Simulation summary

Formula  Case  Method  Remark  Result
the gas-phase ligand exchange Ga(C2H5)2(CH3) + Al(CH3)3 → Ga(C2H5)(CH3)2 + Al(C2H5)(CH3)2  -  ωB97M-V//ωB97X-D3(BJ)  not checked against measurements  reaction enthalpy at 298 K 2.7 kJ/mol; Gibbs energy of reaction at 100 °C and 1 bar -3.9 kJ/mol; Gibbs energy of reaction at 200 °C and 1 bar -5.7 kJ/mol; Gibbs energy of reaction at 300 °C and 1 bar -7.5 kJ/mol; Gibbs energy of reaction at 400 °C and 1 bar -9.4 kJ/mol
the gas-phase protolysis Mo(N(CH3)2)4 + N2H4 → Mo(N(CH3)2)3(NH2NH) + HN(CH3)2  -  ωB97M-V//ωB97X-D3(BJ)  this method missed its lab check on transition metals' reaction enthalpies  reaction enthalpy at 298 K -2.3 kJ/mol; Gibbs energy of reaction at 100 °C and 1 bar -5.7 kJ/mol; Gibbs energy of reaction at 200 °C and 1 bar -7.4 kJ/mol; Gibbs energy of reaction at 300 °C and 1 bar -9.2 kJ/mol; Gibbs energy of reaction at 400 °C and 1 bar -11.1 kJ/mol
metathesis reaction Hf(C$_2$H$_5$)F$_3$ + Zn(C$_2$H$_5$)$_2$ → Hf(C$_2$H$_5$)$_2$F$_2$ + Zn(C$_2$H$_5$)F in the gas phase  -  CCSD(T)//ωB97X-D3(BJ)  not checked against measurements  reaction enthalpy at 298 K 119.2 kJ/mol
the gas-phase oxidative addition Rh(EtCp)(CO) + H2O → RhH(EtCp)(OH)(CO)  -  ωB97M-V//ωB97X-D3(BJ)  this method missed its lab check on transition metals' reaction enthalpies  reaction enthalpy at 298 K -49.0 kJ/mol; Gibbs energy of reaction at 100 °C and 1 bar 9.5 kJ/mol; Gibbs energy of reaction at 200 °C and 1 bar 25.4 kJ/mol; Gibbs energy of reaction at 300 °C and 1 bar 41.2 kJ/mol; Gibbs energy of reaction at 400 °C and 1 bar 56.9 kJ/mol
gas-phase protolysis NbH3Cp2 + N2H4 → NbH3(NH2NH)Cp + CpH  -  r2SCAN-D4//ωB97X-D3(BJ)  the same calculation in ωB97M-V missed its lab check on transition metals' reaction enthalpies  reaction enthalpy at 298 K 99.2 kJ/mol
protonolysis reaction MoOCl$_4$(g) + PH$_3$(g) → MoO(PH$_2$)Cl$_3$(g) + HCl(g)  -  r2SCAN-D4//ωB97X-D3(BJ)  the same calculation in ωB97M-V missed its lab check on transition metals' reaction enthalpies  reaction enthalpy at 298 K 42.9 kJ/mol
metathesis reaction CoCl$_2$ + SiH$_2$I$_2$ → CoClI + SiH$_2$ClI in the gas phase  -  PBE0-D3(BJ)//ωB97X-D3(BJ)  not checked against measurements  reaction enthalpy at 298 K -27.1 kJ/mol
the gas-phase protolysis NiCp2 + CH3C(O)OH → Ni(CH3C(O)O)Cp + CpH  -  PBE0-D3(BJ)//ωB97X-D3(BJ)  the same calculation in ωB97M-V missed its lab check on transition metals' reaction enthalpies  reaction enthalpy at 298 K 33.6 kJ/mol
metathesis reaction Hf(CH$_3$O)$_4$ + GeH$_4$ → HfH(CH$_3$O)$_3$ + GeH$_3$OCH$_3$ in the gas phase  -  PBE0-D3(BJ)//ωB97X-D3(BJ)  not checked against measurements  reaction enthalpy at 298 K 139.9 kJ/mol
gas-phase protolysis MoO2(acac)2 + HCl → MoO2(acac)Cl + Hacac  Hacac: acetylacetone (enol), acac: acetylacetonate  ωB97M-V//ωB97X-D3(BJ)  this method missed its lab check on transition metals' reaction enthalpies  reaction enthalpy at 298 K 16.1 kJ/mol; Gibbs energy of reaction at 100 °C and 1 bar -4.6 kJ/mol; Gibbs energy of reaction at 200 °C and 1 bar -10.3 kJ/mol; Gibbs energy of reaction at 300 °C and 1 bar -15.9 kJ/mol; Gibbs energy of reaction at 400 °C and 1 bar -21.3 kJ/mol
gas-phase ligand exchange SiH(N(CH$_3$)$_2$)3 + BH$_3$ ⟶ SiH$_2$(N(CH$_3$)$_2$)2 + BH$_2$N(CH$_3$)$_2$  -  r2SCAN-D4//ωB97X-D3(BJ)  not checked against measurements  reaction enthalpy at 298 K -100.2 kJ/mol
the gas-phase protolysis MoOCl3 + HCOOH → MoO(HCOO)Cl2 + HCl  -  PW6B95-D3(BJ)//ωB97X-D3(BJ)  the same calculation in ωB97M-V missed its lab check on transition metals' reaction enthalpies  reaction enthalpy at 298 K -17.7 kJ/mol